Computed values

Task: estimate the r2SCAN+rVV10 with HSE06 band edges result for cubic AlP(110) deposited on tetragonal ZnGeAs2(110).
Answer: valence band offset (film relative to the substrate) -1.35 eV and conduction band offset (film relative to the substrate) -0.108 eV

Task: estimate the r2SCAN+rVV10 with HSE06 band edges result for cubic KMgF3(100) deposited on rhombohedral NaLuS2(10-14).
Answer: valence band offset (film relative to the substrate) -4.19 eV and conduction band offset (film relative to the substrate) 2.36 eV